tetragonal thallium mercury selenide Tl2HgSe2 [I4/mmm, tetragonal] was studied in r2SCAN+rVV10, where its E_form equals -0.24 eV per atom.